(11-20) face of alpha-AlF3, ligand transfer F* + SiCl2(CH3)2 → Cl* + SiFCl(CH3)2, which hands Cl to a top Al atom (originally bonded to 5 F), 1.39 nm² slab cell
functional: transition-state theory on HSE06-D3(BJ)//r2SCAN+rVV10
remark: r2SCAN+rVV10 missed its lab check on barriers; the products lie above the transition state
log10(rate/s⁻¹) per free site, from the gas at 1 Torr and 250 °C: 3.7
log10(rate/s⁻¹) per free site, from the gas at 1 Torr and 350 °C: 3.0
log10 of the kinetic constant in s⁻¹ for the adsorbed molecule passing over the barrier at 150 °C: 5.5
log10 of the kinetic constant in s⁻¹ for the adsorbed molecule passing over the barrier at 250 °C: 6.7
log10 of the kinetic constant in s⁻¹ for the adsorbed molecule passing over the barrier at 350 °C: 7.6

Co in #194, substrate-free layer, 0.79 nm thick, parallel to the (0001) plane, 4 atomic layers thick, top surface covered by an ordered hydrogen overlayer at 9.6 atoms nm⁻²
functional: r2SCAN on rescaled PBEsol geometries
remark: not checked against measurements
surface binding energy per adsorbed H atom with respect to ½ H2 (negative if favourable, not ZPE-corrected): -0.51 eV

a-Ga2O3, reaction Ga-O + HCl → Ga-Cl + H-O of one molecule with one Ga-O bond, one typical bond, r = 1.85 Å, θ(Ga–O–Ga) = 113°/130° to it, nearest neighbors of attacked Ga: 4 O, of leaving O: 3 Ga
functional: PBE0-D3(BJ) on r2SCAN+rVV10 geometries
remark: the same calculation in r2SCAN+rVV10 missed its lab check on reaction energies; a learned potential made the glass; other bonds change too; the search is unsure in glasses with a metal; the molecule falls apart with no barrier; the attacked bond doesn't fully break; includes a lasting rearrangement of the glass
product-state energy with the free molecule plus empty glass as the zero of energy (negative = more stable): 0.34 eV

β-Si3N4(0001) with 6.0 NH2/nm² and 6.0 NH/nm², band of the scissor of NH2 bonded to Si (3 modes per cell) at the reacting site before the step N-H* + HfCp(NMe2)3 → N-Hf(C5H5)(NMe2)2* + HNMe2, 1.5 nm² per periodic cell
functional: PBEsol
remark: not checked against measurements; rough, from few k-points
sum of the two in-plane components of the infrared intensity per cell: 29 km/mol